Computed values

| Formula | Space group | Case | Method | Remark | Result |
|---|---|---|---|---|---|
| MgCd5Te6 | R3 | V substituting for Cd (site 1 of 3), 1 in 10 | r²SCAN | doubtful: the run may have ended in a false, metastable or unconverged electronic or spin state | calculated widest gap near the Fermi level 0.880 eV; calculated gap between filled and empty levels 0.000 eV |
| Li3IrO4 | P-1 | neutral Li vacancy (site 2 of 2), 32-atom cell | HSE | - | calculated widest gap near the Fermi level 0.786 eV; calculated gap between filled and empty levels 0.786 eV; largest spin moment on one atom 1.214 μB |
| barium titanium oxide (Ba$_4$Ti$_3$O$_{10}$) | Fmm2 | $\mathrm{S_{O}}$ (site 2 of 4), 1 in 20 | DD-RSH-CAM | - | calculated widest gap near the Fermi level 4.181 eV; calculated gap between filled and empty levels 4.181 eV |
| ordered Ga$_{0.125}$Al$_{0.875}$P$_{0.875}$As$_{0.125}$ | Cm | neutral $\mathrm{Li_{i}}$, 32-atom cell | HSE | - | calculated widest gap near the Fermi level 2.045 eV; calculated gap between filled and empty levels 0.000 eV |